{"formula": "B1 Ir6 Ti2", "sg": "#225", "case": "Nb replacing Ti, 1 of 8 replaced", "xc": "HSE", "substitution energy E_sub [eV]": 0.93}
{"formula": "Au4 Cd4 Ti5 Zr3", "sg": "#6", "xc": "GGA-PBEsol", "mean atomic volume [Å³ per atom]": 18.4}
{"formula": "ilmenite MgTiO3", "case": "Ir replacing Ti, 1 of 8 replaced", "xc": "GW (G0W0 from r2SCAN)", "computed maximum bandgap in the neighbourhood of the Fermi energy [eV]": 2.210, "computed highest occupied to lowest unoccupied eigenvalue gap [eV]": 1.576, "lab value": "undoped MgTiO3 (geikielite, R-3): band gap = 3.7 eV"}
{"formula": "Cr4NiGaS8", "sg": "I-4m2", "case": "Se substituting for S (next to 3 Cr and 1 Ni), 1 in 16", "xc": "GGA-PBEsol", "DOS within ~0.4 eV of EF [states/eV per atom]": 0.437, "spin polarization near the Fermi level [%]": 57.38, "total magnetic moment per cell [μ_B]": 21.36, "highest spin moment of any atom [μ_B]": 2.626}
{"formula": "Nb4InC2Se", "sg": "P-6m2", "xc": "r²SCAN", "ΔHf [eV atom⁻¹]": -0.67}
{"formula": "TlF", "sg": "Pbcm", "case": "sheet, 1 layer", "xc": "DFT-LDA", "valence band maximum below the vacuum level [eV]": 6.08}
{"formula": "Li4 O5 U1(110) slab", "sg": "#87", "case": "9.5 Å thin film", "xc": "PBEsol+SOC", "computed minimum vertical band gap [eV]": 1.927}
{"formula": "ordered Si0.5Ge0.5", "sg": "#5", "case": "Sn replacing Ge (site 2 of 3), 1 of 15 replaced", "xc": "r²SCAN", "substitution energy E_sub [eV]": 0.35}
{"formula": "C1 Si4 Sn1", "sg": "#44", "xc": "DFT-LDA", "DOS within ~0.4 eV of EF [states/eV per atom]": 0.158}
{"formula": "ordered In0.875Ga0.125Se", "sg": "#8", "xc": "r2SCAN+D3(BJ)-ATM", "mean atomic volume [Å³ per atom]": 29.1}
{"formula": "Cu2 Hg1 S4 Si1", "sg": "#31", "case": "Sb replacing Hg, 1 of 4 replaced", "xc": "sX-LDA", "computed maximum bandgap in the neighbourhood of the Fermi energy [eV]": 0.823, "computed highest occupied to lowest unoccupied eigenvalue gap [eV]": 0.607, "total magnetic moment per cell [μ_B]": 1, "highest spin moment of any atom [μ_B]": 0.547}
{"formula": "Nb2CuCS2", "sg": "P3m1", "case": "neutral Cu-on-S antisite (6-fold site), 24-atom cell", "xc": "r2SCAN+SOC", "DOS within ~0.4 eV of EF [states/eV per atom]": 0.287}
{"formula": "ordered Zr0.25Ti1.75O", "sg": "#156", "xc": "SevenNet-l3i5 (machine-learned potential)", "polycrystalline transverse sound velocity [km s⁻¹]": 4.128, "Debye temperature (elastic) [K]": 587.5}
{"formula": "ScRuIn", "sg": "P-62m", "case": "(10-10) surface, 10.9 Å film", "xc": "MS1", "workfunction [eV]": 4.18}
{"formula": "Pd3 Pt2 Y1", "sg": "#12", "xc": "r²SCAN", "a [Å]": 9.810, "b-axis lattice constant [Å]": 5.662, "lattice constant c [Å]": 7.819}
{"formula": "Ni6 Pd1 Pt1", "sg": "#123", "case": "In replacing Pd, 1 of 4 replaced", "xc": "r²SCAN", "DOS within ~0.4 eV of EF [states/eV per atom]": 1.022, "spin polarization near the Fermi level [%]": -68.63, "total magnetic moment per cell [μ_B]": 20.21, "highest spin moment of any atom [μ_B]": 0.849}